PET-OMAD-S (machine-learned potential) predicts that Sc$_{2}$Hf$_{6}$AsP$_{3}$ (space group Amm2, orthorhombic) has a volume of 18.0 Å³/atom.

PET-MAD-S 1.6 (machine-learned potential) gives Si2Te5 (space group C2/m) a volume of 32.3 Å³/atom.

PBEsol+D3(BJ) gives Al$_{3}$NO$_{7}$ (space group R3m, rhombohedral) a volume of 10.2 Å³/atom.

HSE06+D3(BJ) predicts that C$_{10}$H$_{12}$As$_{2}$O$_{4}$ (space group P-1, triclinic) has a volume of 10.9 Å³/atom.